Calculated properties

the reaction PF3* → PF2* + F* on Ru/Si-terminated CsCl-type RuSi(110) was studied in optB88-vdW//rev-vdW-DF2 (remark: the same calculation in rev-vdW-DF2 missed its lab check), where its activation energy (Ea) relative to the adsorbed reactant state equals 1.08 eV and its apparent activation energy relative to the gas-phase reactant equals -0.45 eV.